Computed values

Compound & Symmetry & System & Method & Remark & Result \\
\hline
V$_3$MnGa$_2$C$_2$ & P3m1 & substitutional lead impurity at the gallium site (Pb$_{Ga}$) (next to 6 Ga and 6 V), dopant: Pb, 12.5% & PBEsol & - & unit-cell parameter a 2.921 Å; c 12.61 Å; mean distance between the dopant and its 12 nearest neighbours 2.839 Å; change in average atomic volume 2.230 % \\
BaPdCl4 & Pbcn & - & MS-PBEl & - & calculated maximum bandgap in the neighbourhood of the Fermi energy 2.885 eV; calculated E$_{LUMO}$ − E$_{HOMO}$ 1.588 eV \\
TiSi$_2$NbC$_4$ & P3m1 & neutral niobium vacancy (V$_{Nb}$), 32-atom cell, μ$_i$ = μ$_i$(pure element) & SOGGA & doubtful: it includes the strain energy of another functional's geometry & defect formation enthalpy ΔH$_f$ 4.45 eV \\
ordered Al$_{0.5}$Ga$_{3.5}$C$_3$ & Pm & - & r2SCAN & doubtful & m$_e$* 0.23 m_0 \\